First-principles data

crystal & symmetry & system & functional & remark & result \\
\hline
a free-standing (100) film of 5 cation layers cut from α-PbO2-type (Pbcn) GeO2 & - & indexed on a 4.3 × 5.3 × 4.8 Å cell, bare & r2SCAN+rVV10 & this method missed its lab check & bulk-referenced out-of-plane strain between cation planes 1 and 2 (labeled from the surface, two-face average) -1.7 %; bulk-referenced out-of-plane strain between cation planes 2 and 3 (labeled from the surface, two-face average) 0.0 % \\
α-AlF₃(011̄2) at its sixfold-coordinated site & - & ligand transfer F* + SiCl4 → Cl* + SiFCl3, which hands Cl to a top Al atom (originally bonded to 6 F), 1.92 nm^2 surface supercell & r2SCAN+rVV10 & the saddle may be that of another motion & ZPE correction to the activation energy from the adsorbed state -0.03 eV; ZPE correction to E_TS (referenced to separated reactants) 0.00 eV \\
a-InGaZnO (In:Ga:Zn = 2:1:2) & - & In atom (neighbours O at 2.05, 2.13, 2.17, 2.17 and 2.33 Å; nearest metal Ga at 2.99 Å; 4.63 Å from the defect) at an O vacancy holding one H (charge 0; as H on metal; the missing O was bonded to 3 In and 1 Ga; nearest metals Ga at 1.8 Å, In at 2.4 Å, In at 2.5 Å, In at 2.6 Å and Ga at 3.4 Å) & LAK on r2SCAN geometries & not checked against measurements; a learned potential made the glass; it may ionize in a larger cell; the isotropic part lacks core polarization; this form is never the stable one in HSE06 & ¹¹⁵In Fermi contact hyperfine coupling 145 MHz; principal value of A(¹¹⁵In) with the smallest magnitude 144 MHz; A_mid(¹¹⁵In) (hyperfine principal value of intermediate magnitude) 145 MHz; principal value of A(¹¹⁵In) with the largest magnitude 147 MHz \\
SiH2Cl2 adsorbed on Si(100)-(2×1), with one NH2 and one H on each dimer, and every NH2 on the same side of the row & - & coverage 0.85 per nm², intact & r2SCAN+rVV10 & not checked against measurements; at best metastable, as a reacted form is lower in r2SCAN+rVV10 & electronic adsorption energy ΔE_ads, exothermic negative -0.48 eV \\
β-Si₃N₄ & P6₃/m & As_N, N site, CN = 3 (Si), d_avg = 1.73 Å, M = 1 μB (q = +1), 0 μB (q = 0), metastable at q = 0 & r²SCAN & one charge is never the lowest (negative U); this method missed its lab check & ε(1+/0) − E_v 1.78 eV; E_c − ε(1+/0) 3.21 eV \\
amorphous TiO₂ surface with an OH density of 4.1 nm⁻² & - & reaction O-H* + TiCl4 → O-TiCl3* + HCl, simulation cell cross-section 1.46 nm² & rev-vdW-DF2//r2SCAN+rVV10 & r2SCAN+rVV10 missed its lab check on barriers; a higher saddle may lie on the way; one patch of a glass that a learned potential made & TS energy relative to separated reactants -0.80 eV \\
AlH2Cp adsorbed on Al-terminated θ-CuAl2(001) & - & - & rev-vdW-DF2 & this method missed its lab check & formation energy (against AlH2Cp(g)) -1.75 eV; E_f [reference phases: Al(s), CH₄(g), H₂(g)] 4.83 eV \\
gas-phase reaction CH2CCHC(CH2)OH → CH2CCCCH2 + H2O & - & - & transition-state theory on ωB97M-V//PBE0-D3(BJ) with Lindemann falloff & this method missed its lab check on main-group rates & log10(k/s⁻¹) at 300 °C and 100 Pa N₂ -15.6 \\
a-InGaZnO (In:Ga:Zn = 5:1:3) & - & O atom (bonded to 3 In and 1 Zn; 2.93 Å from the defect) at interstitial H (charge -1; as a hydroxyl; nearest metals Zn at 2.4 Å, In at 2.5 Å, In at 2.6 Å, In at 2.9 Å and In at 3.1 Å) & r²SCAN & not checked against measurements; a learned potential made the glass; it may ionize in a larger cell; metals trap two of the electrons, and in HSE06 such forms are almost never as stable as charge +1; includes a lasting rearrangement of the glass; without the cell's charged background, about 0.2 eV higher per unit of positive charge; with the core hole its sign may differ & initial-state O 1s core-level binding energy shift relative to the O average in the defect-free film -0.03 eV; defect-induced initial-state shift in the O 1s binding energy of the same atom 0.03 eV \\
indium zinc oxide (amorphous, 1 In per 3 Zn) & - & Zn atom (bonded to 4 O; 3.65 Å from the defect) at interstitial H (charge +1; as a hydroxyl; nearest metals Zn at 2.5 Å, Zn at 2.5 Å, Zn at 2.5 Å, Zn at 2.6 Å and Zn at 2.7 Å) & HSE06 on r2SCAN geometries & such values missed their lab check; a learned potential made the glass & ⁶⁷Zn quadrupole coupling C_Q (eQV_zz/h) -13.1 MHz \\
the aqueous cleavage of the Si-Si bond of SiF-Si at a corner of a ten-atom cage cut from silicon and capped with H, as on a (111) face (a cluster model of silicon) by HF & - & 3 further explicit waters, etchant at 1 mol/L, associative path & ωB97M-V/SMD//B3LYP-D4 & this method missed its lab check; no saddle was found, so a constrained structure stands in for it & relative electronic energy of TS2 (Si–Si scission, separated reactants = 0) 43.8 kJ mol⁻¹ \\
monoclinic ZrO2 & P21/c & Ge on Zr's site, charge -1, spin 1/2, about C1 symmetry, nucleus: O with 1 Ge at 1.84 Å and 2 Zr at 2.07 to 2.17 Å, 1.84 Å from the atom with the most spin & HSE & this charge is never the stable one & isotropic ¹⁷O hyperfine constant A_iso -48.5 MHz; ¹⁷O anisotropic hfi parameter (A∥ − a)/2 -13.2 MHz; ¹⁷O C_Q -3.89 MHz; asymmetry parameter of the electric-field-gradient (EFG) tensor 0.36; spin density integrated over the atom's Voronoi cell 0.076 electrons; s-orbital spin population in the atom's PAW sphere 0.006 electrons \\
adsorbed SiBr₃N(CH₃)₂ on Si-terminated C54-TiSi₂(111) & - & - & rev-vdW-DF2 & this method missed its lab check & adsorbate binding energy (negative = attractive) -0.73 eV; formation energy w.r.t. CH₄(g), NH₃(g), SiH₄(g), HBr(g) and H₂(g) -1.68 eV \\
reaction Mo((CH3)3CN)2N* → Mo((CH3)3CN)N* + (CH3)3CN* on Mo/N-terminated β-Mo2N(001) & - & - & r2SCAN+rVV10//rev-vdW-DF2 & this method puts whole depositions too far uphill; the program warned about an electronic state & ΔE_r (each adsorbed species calculated separately) 0.36 eV \\
hydrogenation of the surface acac ligand to Hacac* by NH₃*, leaving NH₂*, on Ru(101̄1) & - & Hacac: acetylacetone (enol), acac: acetylacetonate & RPBE//rev-vdW-DF2 & - & reaction barrier referenced to the separately adsorbed reactants 1.11 eV \\
polar Pca2₁ HfO₂ containing Be on 3.12% of cation sites together with compensating O-site vacancies on 1.56% of O sites & - & (001) film, in-plane biaxial strain +2%, a single quasi-random Hf₃₁BeO₆₃ configuration & r²SCAN & not checked against measurements & cell parameter a 5.353 Å; b 5.146 Å; c-axis length 4.998 Å \\